We ran HSE06+D3(BJ) on a sheet of NbMo2Se4Te2 (space group Cm) (1 layer) (remark: doubtful: it includes the strain energy of another functional's geometry) and found that its heat of formation is -0.5 eV per atom.
We ran GAM on K2PdNiH6 (space group P-3m1) (remark: doubtful: it includes the strain energy of another functional's geometry) and found that its heat of formation is -0.1 eV per atom.
We ran MS-PBEl on monoclinic MnNiS4 (space group C2/m, monoclinic) (remark: doubtful: it includes the strain energy of another functional's geometry) and found that its heat of formation is -0.4 eV per atom.
We ran DFT-PBEsol on monoclinic V4Co5Pd (space group Cm, monoclinic) and found that its heat of formation is -0.1 eV per atom.
We ran DFT-r2SCAN on triclinic CuAg3Zn2Si2S8 (space group P1, triclinic) and found that its heat of formation is -0.6 eV per atom.
When rhombohedral CaAg2Ga (space group R-3m, rhombohedral) is calculated with DFT (LDA) (remark: doubtful: it includes the strain energy of another functional's geometry), the heat of formation is -0.3 eV per atom.
When PdNi2RhO6 (space group R3) is calculated with DFT-r2SCAN (remark: doubtful: two programs disagree under PBEsol), the heat of formation is -0.9 eV per atom.
In experiments on BiF3 (phase not stated), the formation enthalpy is -2.3 eV/atom (298 K). When orthorhombic bismuth trifluoride (space group Cmcm, orthorhombic) is calculated with DFT-r2SCAN, the heat of formation is -2.6 eV per atom.
We ran PET-OMAD-S (machine-learned potential) on hexagonal Sc6Sn2Si (space group P-62m, hexagonal) and found that its heat of formation is -0.7 eV per atom.
When Be2SnPbPAs3 (space group P1) is calculated with WC (remark: doubtful: it includes the strain energy of another functional's geometry), the heat of formation is -0.1 eV per atom.
When Pd8NiPt3 (space group P1) is calculated with DFT-HSE06 (remark: doubtful: it includes the strain energy of another functional's geometry), the heat of formation is -0.1 eV per atom.
When CsRbOsO4 (space group I-4) is calculated with DFT-r2SCAN, the heat of formation is -1.5 eV per atom.
When orthorhombic CoTeBr (space group Pmmn, orthorhombic) is calculated with rVV10, the heat of formation is -0.3 eV per atom.
When rhombohedral Mg2In3 (space group R-3m, rhombohedral) is calculated with DFT (LDA) (remark: doubtful: it includes the strain energy of another functional's geometry), the heat of formation is -0.1 eV per atom.
When orthorhombic Mg8SbAs3N2 (space group Amm2, orthorhombic) is calculated with DFT-HSE06 (remark: doubtful: it includes the strain energy of another functional's geometry), the heat of formation is -0.6 eV per atom.
When tetragonal La5AgIn4 (space group P4/mmm, tetragonal) is calculated with DFT-PBEsol, the heat of formation is -0.5 eV per atom.
When hexagonal BaRh6Si4 (space group P-6m2, hexagonal) is calculated with DFT-HSE06, the heat of formation is -1.0 eV per atom.
We ran PET-OMAD-S (machine-learned potential) on monoclinic ScSbS2 (space group C2/c, monoclinic) and found that its heat of formation is -1.2 eV per atom.
When tetragonal Ca2MgAg4Al3 (space group P-4m2, tetragonal) is calculated with DFT (LDA) (remark: doubtful: it includes the strain energy of another functional's geometry), the heat of formation is -0.3 eV per atom.
When hexagonal Ti6PtTe2 (space group P-62m, hexagonal) is calculated with DFT-HSE06 (remark: doubtful: it includes the strain energy of another functional's geometry), the heat of formation is -0.6 eV per atom.
We ran rev-vdW-DF2 on tetragonal Ti4Hf3C3N4 (space group I4mm, tetragonal) (remark: doubtful: it includes the strain energy of another functional's geometry) and found that its heat of formation is -1.6 eV per atom.
We ran rMS-RPBEl on hexagonal Y2Ag (space group P-62m, hexagonal) (remark: doubtful: it includes the strain energy of another functional's geometry) and found that its heat of formation is -0.2 eV per atom.
When BaLaGe2 (space group Cmcm) is calculated with DFT-r2SCAN, the heat of formation is -0.8 eV per atom.
When monoclinic InAl4P5 (space group Cm, monoclinic) is calculated with DFT-r2SCAN, the heat of formation is -0.7 eV per atom.